First-principles data

Task: estimate the r2SCAN meta-GGA result for Li6TeS2 (I4/mmm).
Answer: electron mass (in the ab plane) 0.43 m_e and electron mass (along c) 0.41 m_e